Simulation summary

Sb3GaSe2Te4, sheet by GGA-PBE (remark: doubtful) => ionisation energy 4.76 eV